Computed values

crystal & case & functional & remark & result \\
\hline
gas-phase reaction [ZnMeF]2 → 2 ZnMeF & - & a collision-limit estimate on PBE0-D3(BJ) & not checked against measurements & log10(k∞,max/s⁻¹) at 200 °C 4.9; log10(k∞,max/s⁻¹) at 300 °C 7.0; log10(k∞,max/s⁻¹) at 400 °C 8.5 \\
gas-phase reaction YCp2(SiH3) → YCp2 + SiH3 & - & a collision-limit estimate on r²SCAN-D4//PBE0-D3(BJ) & not checked against measurements & log10(k∞,max/s⁻¹) at 400 °C -2.2 \\
gas-phase reaction W(CO)5(CNMe) → W(CO)4(CNMe) + CO & CNMe: methyl isocyanide & a collision-limit estimate on ωB97M-V//PBE0-D3(BJ) & not checked against measurements & log10(k∞,max/s⁻¹) at 200 °C -1.4; log10(k∞,max/s⁻¹) at 300 °C 2.1; log10(k∞,max/s⁻¹) at 400 °C 4.5 \\
the gas-phase reaction Hf(NEtMe)(OMe)3 → Hf(OMe)3 + NEtMe & - & a collision-limit estimate on CCSD(T)//PBE0-D3(BJ) & not checked against measurements & log10(k∞,max/s⁻¹) at 200 °C -21.7; log10(k∞,max/s⁻¹) at 300 °C -14.3; log10(k∞,max/s⁻¹) at 400 °C -9.2 \\
the gas-phase reaction Zn(Me-amd)2 → Zn(Me-amd) + Me-amd & Me-amd: N,N'-dimethylacetamidinato & a collision-limit estimate on PBE0-D3(BJ) & not checked against measurements & log10(k∞,max/s⁻¹) at 200 °C -17.4; log10(k∞,max/s⁻¹) at 300 °C -10.7; log10(k∞,max/s⁻¹) at 400 °C -6.0 \\
gas-phase reaction Ni(CO)3(PH3) → Ni(CO)2(PH3) + CO & - & a collision-limit estimate on ωB97M(2)//PBE0-D3(BJ) & not checked against measurements & log10(k∞,max/s⁻¹) at 200 °C 0.4 \\